Formula	Space group	System	Functional	Remark	Ionization potential [eV]
NaAuC2 (110)	No. 123	5.3 Å film	HSEsol	-	6.3
As2Se3 (arsenic triselenide)	No. 164	freestanding sheet, 3 layers	r2SCAN+D3(BJ)	-	5.3
B2NP (100)	No. 115	13.0 Å film	HSE06	-	5.4
ScSeCl	-	neutral V_Sc in a sheet, 36-atom cell	HSE12	doubtful	7.5
Tl2Cu2HfSe4 (010)	No. 12	3.8 Å film	HSE06	-	5.8
SrAuP (11-20)	No. 187	8.6 Å film	LDA	-	3.4
RbCuCl3	I4/mmm	(100) surface, 13.6 Å film	PBEsol	-	6.2
CsSbF4 (cesium tetrafluoroantimonate(III))	No. 5	(100) facet, 11.3 Å film	r²SCAN	-	7.0
MgZn2O3 (010)	No. 9	14.5 Å film	BEEF-vdW	-	5.8
SrBe2N2	I4/mcm	(100) surface, 11.2 Å film	HSE12	-	5.5
CaO2 (calcium peroxide)	No. 33	(100) facet, 7.0 Å film	PBEsol+D3(BJ)	-	4.0
GaAl3P3As	P3m1	(11-20) surface, 9.7 Å film	r2SCAN+D4	-	5.8
Mg2Zn3S3Te2 (11-20)	No. 160	4.1 Å film	r²SCAN	-	6.2
InCrS3	-	freestanding sheet	LDA	-	6.1
ZnAlAsSe (11-20)	No. 160	8.0 Å film	LAK	-	5.9
MgCdZnSe3 (010)	No. 44	8.3 Å film	r²SCAN	-	6.1
Pb3SSeTe	C2/m	(100) surface, 13.0 Å film	LDA	-	4.5
CaBe2P2 (10-11)	No. 164	8.7 Å film	LDA	-	4.1
WMoS2Te2	-	neutral V_W in a sheet, 36-atom cell	r²SCAN	doubtful	4.5
MnCoO4 (110)	No. 74	6.0 Å film	r2SCAN+rVV10	-	6.7
RbGeVCl6	P312	(11-20) surface, 9.8 Å film	HLE16	-	7.6
KAsF6 (potassium hexafluoroarsenate)	No. 12	(010) facet, 7.7 Å film	r2SCAN+D4	-	10.1
BaWN3 (010)	No. 12	5.8 Å film	TASK	-	2.2
PbZnTe2	No. 156	freestanding sheet, 2 layers	LDA	doubtful	5.2